With HSE06, we obtain for the YTaIr2Sb2(110) surface (#31) (slab thickness = 12.0 Å) a CBM depth below vacuum of 3.5 eV. With HSE06, we obtain for the Ba2PN3(110) surface (#63) (slab thickness = 10.9 Å) a CBM depth below vacuum of 1.3 eV. Calculations on the (100) surface of BiSO3F (P21/m) (9.1 Å film) with r2SCAN yield a CBM depth below vacuum of 2.6 eV. Calculations on the Zn2GaNO2(100) surface (#36) (slab thickness = 4.8 Å) with r2SCAN+D4 yield a CBM depth below vacuum of 3.5 eV. Calculations on the (11-20) surface of HgSnSe (P3m1) (4.1 Å film) with HSE06 yield a CBM depth below vacuum of 3.6 eV. Calculations on the zircon-type ScVO4(110) surface (#141) (slab thickness = 12.0 Å) with HSE06 yield a CBM depth below vacuum of 4.7 eV. Calculations on the CuNiO2(100) surface (#12) (slab thickness = 9.7 Å) with r2SCAN+rVV10 (remark: doubtful) yield a CBM depth below vacuum of 4.5 eV. With LDA, we obtain for the CsK2CdF5(010) surface (#71) (slab thickness = 9.6 Å) a CBM depth below vacuum of 3.7 eV. With PBEsol, we obtain for the GeO2(001) surface (#12) (slab thickness = 15.1 Å) a CBM depth below vacuum of 5.9 eV. Calculations on the (001) surface of BaAg4As2 (P42/mnm) (4.3 Å film) with PBEsol yield a CBM depth below vacuum of 2.1 eV. With HISS, we obtain for a (110)-cut slab of CsSnS3 (≈7 Å thick, S → Se substitution at the outermost S sites) a CBM depth below vacuum of 2.7 eV. Calculations on the CsPSSe2(110) surface (#71) (slab thickness = 5.7 Å) with HSE06 yield a CBM depth below vacuum of 2.9 eV. Calculations on the CsCaInBr6(11-20) surface (#149) (slab thickness = 3.6 Å) with HSE06 yield a CBM depth below vacuum of 3.2 eV. Calculations on the CsKPdH4(100) surface (#119) (slab thickness = 15.2 Å) with AM05 yield a CBM depth below vacuum of 1.5 eV. With optPBE-vdW, we obtain for the BaSrZn2Sn2(11-20) surface (#164) (slab thickness = 4.6 Å) a CBM depth below vacuum of 3.0 eV. Calculations on the (11-20) surface of GaAlP2 (R-3m) (9.6 Å film) with TASK yield a CBM depth below vacuum of 4.0 eV. With PBEsol, we obtain for the (010) surface of Ba3MgGe2 (Ibam) (7.7 Å film) a CBM depth below vacuum of 0.6 eV. With HSE06, we obtain for the Cs2MgI4(100) surface (#139) (slab thickness = 14.5 Å) a CBM depth below vacuum of 2.5 eV. Calculations on the (010) surface of alpha-Rb2Te (Pnma) (11.0 Å film) with HSE06 yield a CBM depth below vacuum of 1.4 eV. When Rb2Te (phase not stated) is measured, the electron affinity is 0.5 eV. Calculations on the SrGeN2(001) surface (#14) (slab thickness = 13.1 Å) with optB88-vdW yield a CBM depth below vacuum of 2.0 eV. Calculations on the KNaCu2Te2(11-20) surface (#164) (slab thickness = 6.6 Å) with r2SCAN yield a CBM depth below vacuum of 2.5 eV. With PBEsol, we obtain for the PbZrF6(110) surface (#67) (slab thickness = 15.6 Å) a CBM depth below vacuum of 3.2 eV. With r2SCAN+D3(BJ), we obtain for an isolated sheet of WMoS4 (#7) (2L) (remark: doubtful) a CBM depth below vacuum of 4.2 eV. Calculations on the Cu2ZnSiS3Se(010) surface (#8) (slab thickness = 3.7 Å) with r2SCAN+D3(BJ) yield a CBM depth below vacuum of 3.4 eV.